First-principles data

a slab model of the tetragonal ZrO$_{2}$ (100) surface (P42/nmc, free-standing, 8 cation layers) (indexing cell 3.6 × 3.6 × 5.2 Å, biaxial strain: -1.5%, adsorbates: none) was studied in r²SCAN+rVV10 (remark: not checked against measurements; the film left that phase as it relaxed, and what it became depends on the search; the k-mesh can miss a band edge), where its IP (average of both sides) equals 5.85 eV, its electron affinity averaged over both surfaces equals 1.97 eV and its calculated band gap E$_{g}$ (counting any surface states) equals 3.88 eV.